Computed values

Calculations on the second transition state in the aqueous cleavage of the Si-O bond of Si(OH)3-OSiH3 (a cluster model of SiO2) by HF with H3PO4 (3 further explicit waters, etchant at 1 mol/L, its parts already together, associative path; at this point: H transfer) with ωB97M-V/SMD//B3LYP-D4 yield a Wiberg bond index of the Si–O bond to the leaving group of 0.45, a partial charge on the central Si from IAO population analysis of 1.92 e and an IAO-derived partial atomic charge on the O being displaced of -0.92 e.
Calculations on the third intermediate in the aqueous cleavage of the Si-O bond of SiF3-OB(OH)3⁻ (a cluster model of borosilicate glass) by acid hydrolysis with H3O⁺ (3 further explicit waters, etchant at 1 mol/L, associative path; at this point: adduct) with ωB97M-V/SMD//B3LYP-D4 yield a Wiberg bond index of the Si–O bond to the leaving group of 0.41, a partial charge on the central Si from IAO population analysis of 2.02 e and an IAO-derived partial atomic charge on the O being displaced of -0.73 e.
Calculations on the third transition state in the aqueous cleavage of the Si-O bond of Si(OH)2F-OSiH3 (a cluster model of SiO2) by H2O2 (keeping its O-O bond) (3 further explicit waters, etchant at 1 mol/L, associative path; at this point: Si-O breaks) with ωB97M-V/SMD//B3LYP-D4 yield a Wiberg bond index of the Si–O bond to the leaving group of 0.19, a partial charge on the central Si from IAO population analysis of 1.96 e and an IAO-derived partial atomic charge on the O being displaced of -0.88 e.
With ωB97M-V/SMD//B3LYP-D4, we obtain for the third transition state (TS3) on the pathway in which HF₂⁻ attacks Si(OH)F₂-OSi(OH)₃ (a cluster representing SiO₂) in water and cleaves its Si–O bond (3 further explicit waters, etchant at 1 mol/L, associative path; at this point: H transfer) a Wiberg bond index of the Si–O bond to the leaving group of 0.41, a partial charge on the central Si from IAO population analysis of 1.96 e and an IAO-derived partial atomic charge on the O being displaced of -0.92 e.
With ωB97M-V/SMD//B3LYP-D4, we obtain for the third transition state in the aqueous cleavage of the Si-O bond of Si(OH)3-OGa(OH)2(H2O) (a cluster model of a silicate of Ga) by HF with H3O⁺ (3 further explicit waters, etchant at 1 mol/L, its parts already together, associative path; at this point: 2 H transfers) a Wiberg bond index of the Si–O bond to the leaving group of 0.65, a partial charge on the central Si from IAO population analysis of 1.93 e and an IAO-derived partial atomic charge on the O being displaced of -0.93 e.
With ωB97M-V/SMD//B3LYP-D4, we obtain for the first intermediate (IM1) of the aqueous Si(OH)₂F-OSiH₃ + NH₃ reaction (Si–O cleavage, SiO₂ cluster model) (3 further explicit waters, etchant at 1 mol/L, associative path; at this point: adduct) a Wiberg bond index of the Si–O bond to the leaving group of 0.67, a partial charge on the central Si from IAO population analysis of 1.90 e, an IAO-derived partial atomic charge on the O being displaced of -1.03 e and a Wiberg bond index of the newly formed Si–N bond of 0.42.
With ωB97M-V/SMD//B3LYP-D4, we obtain for the third intermediate in the aqueous cleavage of the Si-O bond of Si(NH2)(OH)2-OSiH3 (a cluster model of silicon oxynitride) by acid hydrolysis with H3O⁺ (3 further explicit waters, etchant at 1 mol/L, associative path; at this point: adduct) a Wiberg bond index of the Si–O bond to the leaving group of 0.40, a partial charge on the central Si from IAO population analysis of 1.87 e and an IAO-derived partial atomic charge on the O being displaced of -0.85 e.
Calculations on the first TS on the Si–O cleavage pathway for water attack on the SiO₂ model cluster Si(OH)₂F-OSi(OH)₃ in aqueous solution (3 further explicit waters, in pure water, associative path; at this point: Si-O forms) with ωB97M-V/SMD//B3LYP-D4 yield a Wiberg bond index of the Si–O bond to the leaving group of 0.71, a partial charge on the central Si from IAO population analysis of 1.96 e, an IAO-derived partial atomic charge on the O being displaced of -1.02 e and a Si-O Wiberg bond order (forming bond) of 0.22.
Calculations on the second intermediate in the aqueous cleavage of the Si-O bond of SiF3-OSO2OH (a cluster model of SiO2 in sulfuric acid) by water (3 further explicit waters, in pure water, associative path; at this point: adduct) with ωB97M-V/SMD//B3LYP-D4 yield a Wiberg bond index of the Si–O bond to the leaving group of 0.45, a partial charge on the central Si from IAO population analysis of 2.04 e and an IAO-derived partial atomic charge on the O being displaced of -0.94 e.
With ωB97M-V/SMD//B3LYP-D4, we obtain for the fourth transition state in the aqueous cleavage of the Si-O bond of SiF3-OSiH3 (a cluster model of SiO2) by HO2⁻ (keeping its O-O bond) (3 further explicit waters, etchant at 1 mol/L, associative path; at this point: 3 H transfers) a Wiberg bond index of the Si–O bond to the leaving group of 0.49, a partial charge on the central Si from IAO population analysis of 1.91 e and an IAO-derived partial atomic charge on the O being displaced of -0.99 e.
With ωB97M-V/SMD//B3LYP-D4, we obtain for the first transition state in the aqueous cleavage of the Si-O bond of Si(OSi(OH)3)2F-OSi(OH)3 (a cluster model of SiO2) by OH⁻ (3 further explicit waters, etchant at 1 mol/L, associative path; at this point: Si-O forms and H transfer) a Wiberg bond index of the Si–O bond to the leaving group of 0.67, a partial charge on the central Si from IAO population analysis of 1.94 e, an IAO-derived partial atomic charge on the O being displaced of -1.03 e and a Si-O Wiberg bond order (forming bond) of 0.43.
Calculations on the third transition state in the aqueous cleavage of the Si-O bond of Si(OH)2F-OH by HF with H3O⁺ (3 further explicit waters, etchant at 1 mol/L, its parts already together, associative path; at this point: Si-O breaks) with ωB97M-V/SMD//B3LYP-D4 yield a Wiberg bond index of the Si–O bond to the leaving group of 0.12, a partial charge on the central Si from IAO population analysis of 2.05 e and an IAO-derived partial atomic charge on the O being displaced of -0.78 e.
Calculations on the second intermediate in the aqueous cleavage of the Si-O bond of Si(OH)F2-OSiH3 (a cluster model of SiO2) by water (helped by H2PO4⁻) (3 further explicit waters, etchant at 1 mol/L, associative path; at this point: adduct) with ωB97M-V/SMD//B3LYP-D4 yield a Wiberg bond index of the Si–O bond to the leaving group of 0.64, a partial charge on the central Si from IAO population analysis of 1.94 e and an IAO-derived partial atomic charge on the O being displaced of -1.01 e.
Calculations on the first intermediate on the reaction path for Si–O cleavage by HF₂⁻(aq) in SiO₂ modeled as the SiF₃-OSiH₃ cluster (3 further explicit waters, etchant at 1 mol/L, associative path; at this point: adduct) with ωB97M-V/SMD//B3LYP-D4 yield a Wiberg bond index of the Si–O bond to the leaving group of 0.67, a partial charge on the central Si from IAO population analysis of 2.05 e and an IAO-derived partial atomic charge on the O being displaced of -1.01 e.
Calculations on the first intermediate in the aqueous cleavage of the Si-O bond of Si-OH at a corner of the cube Si8O12, whose other corners bear H (a cluster model of SiO2) by HF with H3O⁺ (3 further explicit waters, etchant at 1 mol/L, its parts already together, associative path; at this point: adduct) with ωB97M-V/SMD//B3LYP-D4 yield a Wiberg bond index of the Si–O bond to the leaving group of 0.57, a partial charge on the central Si from IAO population analysis of 1.90 e, an IAO-derived partial atomic charge on the O being displaced of -0.81 e and a Wiberg bond index of the newly formed Si–F bond of 0.37.
Calculations on the first intermediate in the aqueous cleavage of the Si-O bond of Si(OSiH3)2F-OSiH3 (a cluster model of SiO2) by HF with H3PO4 (3 further explicit waters, etchant at 1 mol/L, its parts already together, associative path; at this point: adduct) with ωB97M-V/SMD//B3LYP-D4 yield a Wiberg bond index of the Si–O bond to the leaving group of 0.68, a partial charge on the central Si from IAO population analysis of 1.93 e and an IAO-derived partial atomic charge on the O being displaced of -1.00 e.
Calculations on the intermediate in the aqueous cleavage of the Si-O bond of Si(CH3)-O at a corner of the cage Si4O6, whose other corners bear H (a cluster model of a low-k organosilicate) by HF2⁻ (3 further explicit waters, etchant at 1 mol/L, associative path; at this point: adduct) with ωB97M-V/SMD//B3LYP-D4 yield a Wiberg bond index of the Si–O bond to the leaving group of 0.61, a partial charge on the central Si from IAO population analysis of 1.78 e, an IAO-derived partial atomic charge on the O being displaced of -0.99 e and a Wiberg bond index of the newly formed Si–F bond of 0.45.
Calculations on the first transition state for cleavage of the Si–O bond in the SiO₂ cluster model Si(OSiH₃)(OH)₂-OH by HF₂⁻ in aqueous solution (3 further explicit waters, etchant at 1 mol/L, associative path; at this point: Si-F forms and H transfer) with ωB97M-V/SMD//B3LYP-D4 yield a Wiberg bond index of the Si–O bond to the leaving group of 0.71, a partial charge on the central Si from IAO population analysis of 1.90 e, an IAO-derived partial atomic charge on the O being displaced of -0.91 e and a Si-F Wiberg bond order (forming bond) of 0.22.
With ωB97M-V/SMD//B3LYP-D4, we obtain for the intermediate in the aqueous cleavage of the Si-O bond of Si(OH)-O at a corner of the prism Si6O9, on the edge between its two triangles, whose other corners bear H (a cluster model of SiO2) by F⁻ (3 further explicit waters, etchant at 1 mol/L, associative path; at this point: adduct) a Wiberg bond index of the Si–O bond to the leaving group of 0.63, a partial charge on the central Si from IAO population analysis of 1.90 e, an IAO-derived partial atomic charge on the O being displaced of -1.01 e and a Wiberg bond index of the newly formed Si–F bond of 0.46.
With ωB97M-V/SMD//B3LYP-D4, we obtain for the third transition state in the aqueous cleavage of the Si-O bond of Si(OSiH3)2(CH3)-OSiH3 (a cluster model of a low-k organosilicate) by water (3 further explicit waters, in pure water, associative path; at this point: Si-O breaks and 3 H transfers) a Wiberg bond index of the Si–O bond to the leaving group of 0.47, a partial charge on the central Si from IAO population analysis of 1.76 e and an IAO-derived partial atomic charge on the O being displaced of -0.99 e.
Calculations on the first transition state in the aqueous cleavage of the Si-O bond of Si(OH)2-O in the ring Si(OH)2O(Si(OH)2O) (a cluster model of strained SiO2) by HF (3 further explicit waters, etchant at 1 mol/L, associative path; at this point: Si-F forms and H transfer) with ωB97M-V/SMD//B3LYP-D4 yield a Wiberg bond index of the Si–O bond to the leaving group of 0.62, a partial charge on the central Si from IAO population analysis of 1.92 e, an IAO-derived partial atomic charge on the O being displaced of -1.06 e and a Si-F Wiberg bond order (forming bond) of 0.15.
With ωB97M-V/SMD//B3LYP-D4, we obtain for the second activated complex formed as water breaks the Si–O bond of Si(OH)₃-OSiH₃ (a cluster mimicking SiO₂) with the help of H₂SO₄ in an aqueous medium (3 further explicit waters, etchant at 1 mol/L, its parts already together, associative path; at this point: H transfer) a Wiberg bond index of the Si–O bond to the leaving group of 0.39, a partial charge on the central Si from IAO population analysis of 1.89 e and an IAO-derived partial atomic charge on the O being displaced of -0.85 e.
Calculations on the first transition state in the aqueous cleavage of the Si-O bond of SiF3-OAs(OH)2 (a cluster model of arsenic-doped oxide) by HF2⁻ (3 further explicit waters, etchant at 1 mol/L, associative path; at this point: Si-O forms and H transfer) with ωB97M-V/SMD//B3LYP-D4 yield a Wiberg bond index of the Si–O bond to the leaving group of 0.84, a partial charge on the central Si from IAO population analysis of 2.08 e, an IAO-derived partial atomic charge on the O being displaced of -0.98 e and a Si-O Wiberg bond order (forming bond) of 0.10.
With ωB97M-V/SMD//B3LYP-D4, we obtain for the second transition state in the aqueous cleavage of the Si-O bond of Si(OH)3-OGe(OH)3 (a cluster model of SiGe's oxide) by HF (3 further explicit waters, etchant at 1 mol/L, associative path; at this point: H transfer) a Wiberg bond index of the Si–O bond to the leaving group of 0.46, a partial charge on the central Si from IAO population analysis of 1.92 e and an IAO-derived partial atomic charge on the O being displaced of -0.89 e.
With ωB97M-V/SMD//B3LYP-D4, we obtain for the first transition state for cleavage of the Si–O bond in the SiO₂ cluster model Si(OH)F₂-OSiH₃ by H₂PO₄⁻ in aqueous solution (3 further explicit waters, etchant at 1 mol/L, associative path; at this point: Si-O forms) a Wiberg bond index of the Si–O bond to the leaving group of 0.73, a partial charge on the central Si from IAO population analysis of 2.00 e, an IAO-derived partial atomic charge on the O being displaced of -1.02 e and a Si-O Wiberg bond order (forming bond) of 0.21.
Calculations on the second intermediate in the aqueous cleavage of the Si-O bond of Si(OSi(OH)3)2F-OSi(OH)3 (a cluster model of SiO2) by acid hydrolysis with H3O⁺ (3 further explicit waters, etchant at 1 mol/L, associative path; at this point: adduct) with ωB97M-V/SMD//B3LYP-D4 yield a Wiberg bond index of the Si–O bond to the leaving group of 0.40, a partial charge on the central Si from IAO population analysis of 1.97 e and an IAO-derived partial atomic charge on the O being displaced of -0.86 e.
With ωB97M-V/SMD//B3LYP-D4, we obtain for the third transition state in the aqueous cleavage of the Si-O bond of SiF3-OSi(OH)F2 (a cluster model of SiO2) by HF with H3O⁺ (3 further explicit waters, etchant at 1 mol/L, its parts already together, associative path; at this point: H transfer) a Wiberg bond index of the Si–O bond to the leaving group of 0.43, a partial charge on the central Si from IAO population analysis of 2.01 e and an IAO-derived partial atomic charge on the O being displaced of -0.93 e.
Calculations on the first transition state in the aqueous cleavage of the Si-O bond of Si(CH3)(OH)2-OSiH3 (a cluster model of a low-k organosilicate) by water (helped by NH4⁺) (3 further explicit waters, etchant at 1 mol/L, associative path; at this point: Si-O forms and 2 H transfers) with ωB97M-V/SMD//B3LYP-D4 yield a Wiberg bond index of the Si–O bond to the leaving group of 0.49, a partial charge on the central Si from IAO population analysis of 1.76 e, an IAO-derived partial atomic charge on the O being displaced of -1.02 e and a Si-O Wiberg bond order (forming bond) of 0.51.
Calculations on the third transition state in the aqueous cleavage of the Si-O bond of Si(OH)F2-OH by F⁻ (3 further explicit waters, etchant at 1 mol/L, associative path; at this point: 2 H transfers) with ωB97M-V/SMD//B3LYP-D4 yield a Wiberg bond index of the Si–O bond to the leaving group of 0.47, a partial charge on the central Si from IAO population analysis of 1.94 e and an IAO-derived partial atomic charge on the O being displaced of -0.81 e.
With ωB97M-V/SMD//B3LYP-D4, we obtain for the first transition state in the aqueous cleavage of the Si-O bond of Si(OH)2-O in the ring Si(OH)2O(SiH2O)2 (a cluster model of strained SiO2) by H3PO4 (3 further explicit waters, etchant at 1 mol/L, associative path; at this point: Si-O forms) a Wiberg bond index of the Si–O bond to the leaving group of 0.66, a partial charge on the central Si from IAO population analysis of 1.90 e, an IAO-derived partial atomic charge on the O being displaced of -1.02 e and a Si-O Wiberg bond order (forming bond) of 0.20.
With ωB97M-V/SMD//B3LYP-D4, we obtain for the fourth intermediate in the aqueous cleavage of the Si-O bond of Si(OSiH3)F2-OSiH3 (a cluster model of SiO2) by NH2OH (by its O) (3 further explicit waters, etchant at 1 mol/L, associative path; at this point: adduct) a Wiberg bond index of the Si–O bond to the leaving group of 0.34, a partial charge on the central Si from IAO population analysis of 1.89 e and an IAO-derived partial atomic charge on the O being displaced of -0.84 e.
With ωB97M-V/SMD//B3LYP-D4, we obtain for transition state 3 in the aqueous-phase Si–O scission of the SiO₂ model cluster Si(OSiH₃)(OH)₂-OH by HF (3 further explicit waters, etchant at 1 mol/L, associative path; at this point: Si-O breaks) a Wiberg bond index of the Si–O bond to the leaving group of 0.20, a partial charge on the central Si from IAO population analysis of 1.96 e and an IAO-derived partial atomic charge on the O being displaced of -0.75 e.